Q: What does r2SCAN give for MgZnGeO4 [P4122, No. 91] (remark: signs depend on the cell's orientation)?
A: The electronic contribution to the Pockels coefficient r41 is 0.00 pm/V.

Q: What does r2SCAN and r2SCAN+rVV10 give for In3AsTeSe2 [Cm, No. 8] (remark: signs depend on the cell's orientation)?
A: The electronic contribution to the Pockels coefficient r42 is 4.68 pm/V, the electronic contribution to the Pockels coefficient r23 is 4.45 pm/V, the electronic contribution to the Pockels coefficient r53 is 2.83 pm/V, the electronic contribution to the Pockels coefficient r31 is 2.86 pm/V, the electronic contribution to the Pockels coefficient r11 is -3.44 pm/V and the electronic contribution to the Pockels coefficient r62 is 1.04 pm/V.

Q: What does r2SCAN give for LiSrB3S6 [Cc, No. 9] (remark: signs depend on the cell's orientation)?
A: The electronic contribution to the Pockels coefficient r62 is -0.93 pm/V, the electronic contribution to the Pockels coefficient r51 is -0.31 pm/V, the electronic contribution to the Pockels coefficient r21 is -0.88 pm/V, the electronic contribution to the Pockels coefficient r11 is 0.77 pm/V, the electronic contribution to the Pockels coefficient r31 is -0.06 pm/V and the electronic contribution to the Pockels coefficient r42 is 0.47 pm/V.

Q: What does r2SCAN and r2SCAN+rVV10 give for AsS2 [C2, No. 5] (remark: signs depend on the cell's orientation)?
A: The electronic contribution to the Pockels coefficient r22 is 5.62 pm/V, the electronic contribution to the Pockels coefficient r12 is -0.96 pm/V, the electronic contribution to the Pockels coefficient r43 is 0.32 pm/V, the electronic contribution to the Pockels coefficient r61 is -1.17 pm/V, the electronic contribution to the Pockels coefficient r41 is 0.45 pm/V and the electronic contribution to the Pockels coefficient r52 is 0.37 pm/V.

Task: estimate the r2SCAN result for Li2B10H10 [P6422, No. 181] (remark: signs depend on the cell's orientation).
Answer: electronic contribution to the Pockels coefficient r41 0.00 pm/V

Task: estimate the r2SCAN result for Sr2ZnSi2O7 [P-421m] (remark: signs depend on the cell's orientation).
Answer: electronic contribution to the Pockels coefficient r41 0.08 pm/V and electronic contribution to the Pockels coefficient r63 0.08 pm/V

Task: estimate the r2SCAN result for Zn2SnSiP4 [I-4, No. 82] (remark: signs depend on the cell's orientation).
Answer: electronic contribution to the Pockels coefficient r41 2.44 pm/V, electronic contribution to the Pockels coefficient r63 2.46 pm/V, electronic contribution to the Pockels coefficient r51 0.66 pm/V and electronic contribution to the Pockels coefficient r13 0.66 pm/V

Q: What does r2SCAN give for MgZn2MoN4 [I-42m] (remark: signs depend on the cell's orientation)?
A: The electronic contribution to the Pockels coefficient r63 is 2.54 pm/V and the electronic contribution to the Pockels coefficient r41 is 2.18 pm/V.

Task: estimate the r2SCAN result for NH4LiBeF4 [Pna21, No. 33] (remark: signs depend on the cell's orientation).
Answer: electronic contribution to the Pockels coefficient r42 -0.01 pm/V, electronic contribution to the Pockels coefficient r23 -0.01 pm/V, electronic contribution to the Pockels coefficient r13 -0.08 pm/V, electronic contribution to the Pockels coefficient r33 -0.10 pm/V and electronic contribution to the Pockels coefficient r51 -0.08 pm/V

Q: What does r2SCAN give for sulvanite Cu3NbS4 (remark: signs depend on the cell's orientation)?
A: The electronic contribution to the Pockels coefficient r41 is 0.82 pm/V.

Q: What does r2SCAN and r2SCAN+rVV10 give for NbOBr3 [P-421m, No. 113] (remark: signs depend on the cell's orientation)?
A: The electronic contribution to the Pockels coefficient r63 is -0.04 pm/V and the electronic contribution to the Pockels coefficient r41 is -0.04 pm/V.

Q: What does r2SCAN give for BaMg3GeN4 [Cm, No. 8] (remark: signs depend on the cell's orientation)?
A: The electronic contribution to the Pockels coefficient r31 is -1.00 pm/V, the electronic contribution to the Pockels coefficient r62 is 1.22 pm/V, the electronic contribution to the Pockels coefficient r53 is -0.98 pm/V, the electronic contribution to the Pockels coefficient r51 is 1.33 pm/V, the electronic contribution to the Pockels coefficient r21 is 1.19 pm/V and the electronic contribution to the Pockels coefficient r13 is 1.33 pm/V.